Computed values

Compound	Space group	System	Functional	Computed energy band gap [eV]
YScCl6	R3, rhombohedral	2D sheet, 2 monolayers	HSE06 hybrid DFT	5.68